## atomic I adsorbed on Si-terminated MnP-type RhSi(011) (axes b < a < c)
rev-vdW-DF2 results
shortest I–Rh bond length between adsorbate and surface: 2.81 Å
shortest I–Si bond length between adsorbate and surface: 3.03 Å